Calculated properties

Task: estimate the r²SCAN+rVV10 result for Ba<sub>2</sub>InSb<sub>2</sub> in Cmc2<sub>1</sub>.
Answer: spectral width of the hyperbolic regime 0.24 eV and average interband ε₂ between 800 and 2500 nm 6.0

Q: What does r2SCAN give for Nd<sub>2</sub>Ni<sub>12</sub>P<sub>7</sub> in P-6?
A: The spectral width of the hyperbolic regime is 0.00 eV and the average interband ε₂ between 800 and 2500 nm is 43.

Q: What does r2SCAN give for ScPt<sub>6</sub>Zn<sub>5</sub> in Cmmm?
A: The spectral width of the hyperbolic regime is 0.00 eV and the average interband ε₂ between 800 and 2500 nm is 27.

Q: What does r2SCAN give for PdCu2Ga3 in Pmc21?
A: The spectral width of the hyperbolic regime is 0.00 eV and the average interband ε₂ between 800 and 2500 nm is 46.

Task: estimate the r2SCAN result for Sc<sub>4</sub>GeSbTe<sub>2</sub> in P2/m.
Answer: spectral width of the hyperbolic regime 0.00 eV and average interband ε₂ between 800 and 2500 nm 6.5

Q: What does r2SCAN give for Y<sub>4</sub>Ni<sub>2</sub>Ga<sub>5</sub> in P2/m?
A: The spectral width of the hyperbolic regime is 0.00 eV and the average interband ε₂ between 800 and 2500 nm is 40.

Q: What does r2SCAN give for Rh<sub>8</sub>InSb<sub>2</sub> in Immm?
A: The spectral width of the hyperbolic regime is 0.00 eV and the average interband ε₂ between 800 and 2500 nm is 67.

Q: What does r2SCAN give for Sr<sub>2</sub>Mg<sub>12</sub>Ag<sub>5</sub> in R-3m?
A: The spectral width of the hyperbolic regime is 0.00 eV and the average interband ε₂ between 800 and 2500 nm is 54.

Task: estimate the r2SCAN result for Ta2Fe in I4/mmm.
Answer: spectral width of the hyperbolic regime 0.00 eV and average interband ε₂ between 800 and 2500 nm 38

Task: estimate the r2SCAN result for TiNb6Rh2 in C2/m.
Answer: spectral width of the hyperbolic regime 0.00 eV and average interband ε₂ between 800 and 2500 nm 78

Task: estimate the r2SCAN result for Ca4Au3In in Pmm2.
Answer: spectral width of the hyperbolic regime 0.00 eV and average interband ε₂ between 800 and 2500 nm 33

Task: estimate the r²SCAN+rVV10 result for Ca<sub>3</sub>YSc<sub>3</sub>Te<sub>8</sub> in R-3m.
Answer: spectral width of the hyperbolic regime 0.08 eV and average interband ε₂ between 800 and 2500 nm 0.85

Task: estimate the r2SCAN result for BaCaCu10 in Pmmm.
Answer: spectral width of the hyperbolic regime 0.00 eV and average interband ε₂ between 800 and 2500 nm 38

Q: What does r2SCAN give for Ti<sub>6</sub>Nb<sub>5</sub>Pt in Immm?
A: The spectral width of the hyperbolic regime is 0.00 eV and the average interband ε₂ between 800 and 2500 nm is 53.

Q: What does r2SCAN give for Ru2MnGa in P4/mmm?
A: The spectral width of the hyperbolic regime is 0.19 eV and the average interband ε₂ between 800 and 2500 nm is 42.

Q: What does r2SCAN give for Ti<sub>4</sub>MnPd in P4/mmm?
A: The spectral width of the hyperbolic regime is 0.00 eV and the average interband ε₂ between 800 and 2500 nm is 46.